DFT results

AlPbY4Zn4 (P4/m), -1.6% biaxial strain parallel to (100); HSE06; volume: 22.3 Å³ per atom